Simulation summary

| Formula | Space group | System | Theory | Remark | Total magnetic moment per cell [Bohr magnetons] | Largest atomic spin magnetic moment [Bohr magnetons] |
|---|---|---|---|---|---|---|
| La2ScAlO6 | P21/c | Sr substituting for Sc, 1 in 4 | r2SCAN+D3(BJ)-ATM | - | 1 | 0.119 |
| Ag2S3Si | Cc, no. 9 | Zn substituting for Ag (Zn_Ag) (site 1 of 2), 1/12 substitution | DFT (PBEsol) | doubtful: the moment doesn't fit the electron count, so bands are partly filled on this k-mesh | 0.889 | 0.169 |
| Ba2Lu2O5 | P4/mmm, no. 123 | Zr substituting for Lu (Zr_Lu), 1/8 substitution | r2SCAN meta-GGA | - | 1 | 0.056 |
| AlGa5InSb7 | Cm, no. 8 | neutral vacant Ga site (Va_Ga) (site 5 of 5), 42-atom supercell | DFT (PBEsol) | doubtful: the moment doesn't fit the electron count, so bands are partly filled on this k-mesh | 0.569 | 0.057 |
| HKO | P21/c, no. 14 | neutral interstitial Cu atom (Cu_i), 24-atom supercell | DFT (PBEsol) | doubtful: the cell isn't fully relaxed | 0.958 | 0.130 |
| Cs2F6GaRb | Fm-3m, no. 225 | neutral vacant Rb site (Va_Rb), 40-atom supercell | DFT (PBEsol) | - | 1 | 0.077 |
| Cu2Te2O5Cl2 | P-4 | S substituting for Cl, 25% S | r2SCAN meta-GGA | not the ground state | 3 | 0.657 |
| ordered In0.875Al0.125P | Fmm2, no. 42 | neutral P on the In site (P_In) (site 1 of 3), 32-atom supercell | AM05 | - | 0.000 | 0.000 |
| AgF6KRu | P312, no. 149 | neutral native F interstitial (F_i), 27-atom supercell | r2SCAN+rVV10 | - | 7 | 1.496 |
| ordered Mg0.75Hg0.25Se | P-43m, no. 215 | Tl substituting for Hg (Tl_Hg), 1/4 substitution | r2SCAN+D4 | - | 0.926 | 0.186 |
| Cl3MnNa | R-3, no. 148 | neutral native Cl interstitial (Cl_i), 30-atom supercell | HLE17 | - | 29 | 4.629 |
| S4SiSr2 | P21/m, no. 11 | Bi substituting for S (Bi_S) (site 2 of 3), 1/16 substitution | DFT (PBEsol) | - | 1 | 0.250 |
| rock salt NiO | - | Au substituting for Ni (Au_Ni), with 12.5% gold | r2SCAN meta-GGA | not the ground state | 12.99 | 1.701 |
| scheelite-type O4VY | - | Ru substituting for vanadium (Ru_V), 1/4 substitution | r2SCAN meta-GGA | - | 1 | 0.513 |
| Cl4MoO | I4, no. 79 | N substituting for O (N_O), 1/4 substitution | DD-r2SCANH | - | 1 | 0.365 |
| ordered ZnS0.2Te0.8 | Cm, no. 8 | Sb substituting for Zn (Sb_Zn) (next to 4 Te), 1/25 substitution | DFT (PBEsol) | - | 0.999 | 0.333 |